First-principles data

[DFT-PBEsol] Cu₂VS₄, P_S center in a sheet, 1 out of 16: DOS near E_F (about ±0.4 eV) = 0.349 states/eV per atom
[DFT-PBEsol] NbNi8 (I4/mmm), (100) surface, 3.7 Å film: net spin moment = 0.40 Bohr magnetons per atom